DFT results

La2Cu2S5 [P4_2/m, #84] by PET-OMat-S (machine-learned potential) -> bulk modulus 65 GPa